| compound | space group | theory | result |
|---|---|---|---|
| orthorhombic Cr3P2 (chromium(II) phosphide) | Pnma | r2SCAN | mean atoms-in-molecules (AIM) basin volume for Cr 10.8 Å³; mean atoms-in-molecules (AIM) basin volume for P 18.3 Å³ |
| SrLa3Mn3CrO12 | R3 | r²SCAN+U | magnitude of the Cr quadrupole coupling constant 1.90 MHz; highest-frequency Cr NQR line 0.951 MHz |
| monoclinic As4 Mg2 Sr3 | C2/m | r²SCAN+rVV10 | bulk-to-shear modulus ratio 1.55; longitudinal wave velocity 4.59 km s⁻¹; transverse sound velocity 2.70 km s⁻¹; Debye sound velocity v_D 3.00 km s⁻¹; characteristic Debye temperature Θ 300 K; minimum lattice thermal conductivity 0.63 W/(m·K) |
| orthorhombic Mo1 Nb1 S4 | Cmm2 | HSE06 | calculated minimum direct band gap 0.75 eV |
| double perovskite Sr2FeIrO6 | C2/m | r²SCAN+U | Sr-site V_zz -1.80 ×10²¹ V/m²; Sr quadrupolar asymmetry parameter η_Q 0.54; magnitude of the Sr quadrupole coupling constant 13.3 MHz; highest-frequency Sr NQR line 2.16 MHz; Fe-site V_zz -0.36 ×10²¹ V/m²; Fe quadrupolar asymmetry parameter η_Q 0.58 |
| FrIF4 | I4/mcm | r2SCAN | m_h (∥ ab) 50 m_e; m*_h,∥c 20 m_e |
| trigonal Ir1 O8 Sr1 V2 | P-3m1 | r2SCAN | maximum integrated spin magnetization within an atomic sphere 0.42 μ_B |
| orthorhombic W2O5 (tungsten pentoxide) | Cmmm | r²SCAN+U | g(E_F) 0.12 per eV per atom |